DFT results

When TiCoCuSn (F-43m) is calculated with r2SCAN, the atomic volume is 14.3 Å³/atom.